{"formula": "thermal ALD of Ni₂Si on Ni-terminated δ-Ni₂Si(100) (b < a < c setting) using Ni(PF₃)₄ followed by SiH₃N(CH₃)₂", "case": "doses: 10 Pa for 2 s then 100 Pa for 10 s, with 5 s purges", "xc": "a mean-field microkinetic model on r²SCAN+rVV10//rev-vdW-DF2 (worse than guessing on published processes)", "remark": "this model missed its lab check; growth from the precursor alone may be false; saturation is unsure, as dense layers rebuild the surface; unlimited, CVD-like growth from an endless supply of gas, off the film's composition, with solid C favoured", "net Ni growth per cycle (100 °C) [atoms/nm²]": 0.42, "net Si growth per cycle (100 °C) [atoms/nm²]": 0.84}
{"formula": "Ni grown on Ni(111) by thermal ALD with Ni(EtCp)2 as the precursor and N₂H₄ as the co-reactant", "case": "doses: 10 Pa for 2 s then 100 Pa for 10 s, with 5 s purges", "xc": "a mean-field microkinetic model on optB88-vdW//rev-vdW-DF2 (worse than guessing on published processes)", "remark": "this model missed its lab check; the model has no sink for the precursor's carbon, so any that stays limits growth; saturation is unsure, as dense layers rebuild the surface; self-limited growth", "net Ni growth per cycle (400 °C) [atoms/nm²]": 1.8}
{"formula": "thermal ALD of NiSi on Ni/Si-terminated NiSi(111) from Ni(dmap)2, then SiH4, then H2", "case": "doses: 10 Pa for 2 s then 100 Pa for 10 s then 100 Pa for 10 s, with 5 s purges, dmap: 1-dimethylamino-2-propoxide", "xc": "a mean-field microkinetic model on r²SCAN+rVV10//rev-vdW-DF2 (worse than guessing on published processes)", "remark": "this model missed its lab check; the precursor already loosens a ligand as it lands; the model has no sink for the precursor's carbon, so any that stays limits growth; saturation is unsure, as dense layers rebuild the surface; self-limited growth, off the film's composition, with solid SiO2 favoured", "net Ni growth per cycle (300 °C) [atoms/nm²]": 2.7, "net Si growth per cycle (300 °C) [atoms/nm²]": 1.7, "net Ni growth per cycle (400 °C) [atoms/nm²]": 6.3, "net Si growth per cycle (400 °C) [atoms/nm²]": 13}